Calculated properties

crystal; symmetry; case; functional; remark; result
NiMo; Pmma, no. 51; -; DFT (PBEsol); -; wavenumber of the lowest-lying optical phonon at the Brillouin zone centre (negative if imaginary) 69.44 cm-1
Ga2HfMg; P4/mmm, no. 123; -; TASK; -; "density of states within about 0.2 eV of the Fermi energy 0.278 states/eV per atom; average Fermi velocity 8.165 10⁵ m/s"
ordered BaGe0.5Si0.5N2; I-4, no. 82; -; MN12-SX; -; calculated E_gap 3.47 eV
B2Al4N3As3; P3m1, no. 156; -; DFT-LDA; doubtful: it includes the strain energy of another functional's geometry; heat of formation -0.45 eV atom⁻¹
TiHfSi2; Pmc21; -; r2SCAN meta-GGA; -; heat of formation -0.81 eV atom⁻¹
CdCuAgGeS4; I-4, no. 82; -; PET-OMAD-S+D3(BJ) (machine-learned potential); -; atomic volume 20.1 Å³/atom
NbZrN2; P4/mmm, no. 123; -; LAK; doubtful: the pseudopotential, basis or grid may have caused an error; atomic volume 11.9 Å³/atom
BaRu2Sn2; I4/mmm; -; r2SCAN meta-GGA; without LO-TO splitting; ω_max(Γ) 238 cm-1
ordered AgAlTe0.5Se1.5; C2, no. 5; -; DSH; -; calculated E_gap 2.64 eV
AlSiP; P3m1, no. 156; -; DFT (PBEsol); -; atomic volume 20.4 Å³/atom
WLuSr2O6; C2/m, no. 12; under +4.5% shear between [100] and [010]; PET-OMAD-S (machine-learned potential); without LO-TO splitting; ω_max(Γ) 761 cm-1
Pd2AgGa; P4/mmm; -; PET-OMat-S (machine-learned potential); -; "C44 55.62 GPa; polycrystalline Poisson's ratio ν (Hill average) 0.351; v_L (polycrystal) 4.135 km/s; transverse elastic wave velocity in the polycrystal 1.983 km/s; elastic-constant Debye temperature T_D 265.1 K"
InCu2Mg3; P4/mmm, no. 123; +1.5% (001) biaxial strain, out-of-plane dimension fixed; r2SCAN meta-GGA; -; density of states within about 0.2 eV of the Fermi energy 0.293 states/eV per atom
BiCa2IO6; R3, no. 146; -; HSE06 hybrid DFT; -; calculated E_gap 2.85 eV
AlCu2Ti; P6_3/mmc, no. 194; -; DFT-LDA; -; density of states within about 0.2 eV of the Fermi energy 0.447 states/eV per atom
Ni7Li; Fm-3m, no. 225; -; PBEsol+DMFT; -; "maximum dynamically screened moment of a d shell in the paramagnetic state 0.287 μB; largest instantaneous d-shell magnetic moment 1.029 μB; quasiparticle mass renormalization 2.185"